DFT results

HfBe$_2$ [P6/mmm], +2.25% uniaxial strain along [11-20], other dimensions held / PET-MAD-S 1.6 (machine-learned potential) / E$_{strained}$ − E$_{unstrained}$ 4.133 meV per atom / applied uniaxial stress (σ > 0 for tension) 4.520 GPa